Calculated properties

r2SCAN gives Cl replacing P (ClP) (3-fold site) in Y2Ni12P7 [#174] (1 of 14 replaced) an average DOS within approximately ±0.4 eV of the Fermi level of 0.562 states/eV per atom. HSE06 predicts that a neutral C vacancy (site 6 of 8) in Zr3Ta5C8 [Cm] (48-atom cell) has an average DOS within approximately ±0.4 eV of the Fermi level of 0.218 states/eV per atom. r2SCAN+rVV10 gives a neutral Cu monovacancy (VCu) in Cu2Al5 [#166] (49-site supercell) an average DOS within approximately ±0.4 eV of the Fermi level of 0.327 states/eV per atom. HSE03 predicts that O replacing C (OC) in SrMo2Si2C [#123] (1 of 4 replaced) has an average DOS within approximately ±0.4 eV of the Fermi level of 0.372 states/eV per atom. MVS predicts that a neutral Ba monovacancy (VBa) in Ba4GeP [#123] (24-site supercell) (remark: doubtful: the average over energy may be far from the value at the Fermi level itself, and can even change the other way) has an average DOS within approximately ±0.4 eV of the Fermi level of 0.440 states/eV per atom. HSE12 predicts that Nb4ZnSi [#124] has an average DOS within approximately ±0.4 eV of the Fermi level of 0.480 states/eV per atom. HSEsol gives Sr3Ca3V4O14 [#65] an average DOS within approximately ±0.4 eV of the Fermi level of 0.227 states/eV per atom. PBEsol gives Ni2CuAl4 [C2/m] an average DOS within approximately ±0.4 eV of the Fermi level of 0.315 states/eV per atom. r2SCAN+rVV10 gives Mn substituting for Ge in Cr3Ge [Pm-3n] (1 in 8) an average DOS within approximately ±0.4 eV of the Fermi level of 0.722 states/eV per atom, an electron spin polarization in an energy window around EF of 1.63 % and a max. atomic spin moment ms of 2.744 μ_B. r2SCAN gives Al substituting for Ge in beta-MoGe2 [I4/mmm] (1 in 18) an average DOS within approximately ±0.4 eV of the Fermi level of 0.246 states/eV per atom. HSE06 gives a neutral Bi antisite on the Ba site (BiBa) in Ba4BiP [#123] (24-site supercell) an average DOS within approximately ±0.4 eV of the Fermi level of 0.416 states/eV per atom. r2SCAN gives Au substituting for Cu in Ti2FeIr2CuAl2 [P-4m2] (1 in 4) an average DOS within approximately ±0.4 eV of the Fermi level of 0.466 states/eV per atom, an electron spin polarization in an energy window around EF of 21.80 %, a net spin magnetic moment per cell of 3.498 μ_B and a max. atomic spin moment ms of 1.633 μ_B. PBEsol gives Pt replacing Pd (PtPd) (site 4 of 4) in Sc2Pd9Te [#123] (11.1% Pt doping) an average DOS within approximately ±0.4 eV of the Fermi level of 0.620 states/eV per atom. HISS gives HfZrCS [#164] an average DOS within approximately ±0.4 eV of the Fermi level of 0.170 states/eV per atom. PBEsol gives Hf4Zr3N8 [#12] an average DOS within approximately ±0.4 eV of the Fermi level of 0.207 states/eV per atom. r2SCAN-L gives Se replacing S (SeS) in Sc2BiS [#166] (1 of 7 replaced) an average DOS within approximately ±0.4 eV of the Fermi level of 0.513 states/eV per atom. vdW-DF3-opt2 gives A15 V3Ir an average DOS within approximately ±0.4 eV of the Fermi level of 0.863 states/eV per atom. optB88-vdW gives W replacing Cr (WCr) in CrMn2Ni [#123] (1 of 8 replaced) (remark: doubtful) an average DOS within approximately ±0.4 eV of the Fermi level of 0.997 states/eV per atom, a net spin magnetic moment per cell of 33.54 μ_B and a max. atomic spin moment ms of 2.548 μ_B. rev-vdW-DF2 predicts that TiNbAlC [#164] has an average DOS within approximately ±0.4 eV of the Fermi level of 0.346 states/eV per atom. rev-vdW-DF2 gives alpha-WP2 an average DOS within approximately ±0.4 eV of the Fermi level of 0.330 states/eV per atom. TM predicts that Ba2DySbO6 [#225] has an average DOS within approximately ±0.4 eV of the Fermi level of 0.405 states/eV per atom, an electron spin polarization in an energy window around EF of -100 % and a max. atomic spin moment ms of 4.759 μ_B. PBEsol gives Ge replacing Al (GeAl) (site 2 of 3) in Ti4MoAl3 [#123] (1 of 12 replaced) an average DOS within approximately ±0.4 eV of the Fermi level of 0.754 states/eV per atom. HSEsol gives a neutral Pt monovacancy (VPt) (site 3 of 3) in Sr2Pt4PdGa3 [#115] (30-site supercell) an average DOS within approximately ±0.4 eV of the Fermi level of 0.347 states/eV per atom. vdW-DF-cx predicts that a neutral N interstitial in SrMg8Zn4 [I4/mmm] (52-atom cell) has an average DOS within approximately ±0.4 eV of the Fermi level of 0.386 states/eV per atom.